DFT results

[r2SCAN] Ag7AuAl6 in Amm2 (remark: doubtful: the cell and its end members may not have kept one structure): formation energy referenced to the I4/mmm phases of Au4Al3 and Ag4Al3 = 1.637 meV atom⁻¹